WC run on RuAl3 (P-3m1) (remark: doubtful) finished: avg. Fermi velocity v_F = 5.545 10⁵ m/s
HSE run on MgAl (Cmcm, orthorhombic) (remark: doubtful) finished: avg. Fermi velocity v_F = 10.77 10⁵ m/s
GGA-PBEsol run on Zr2TiAu (P4/mmm, tetragonal), constrained to the Zr2TiCu lattice (remark: doubtful) finished: avg. Fermi velocity v_F = 2.761 10⁵ m/s
GGA-PBEsol run on MgYAuGa (F-43m, cubic), +2% uniaxial deformation along [110], cell otherwise fixed finished: avg. Fermi velocity v_F = 8.229 10⁵ m/s, energy difference ΔE with respect to the unstrained lattice = 3.235 meV atom⁻¹, uniaxial tensile stress (negative in compression) = 2.489 GPa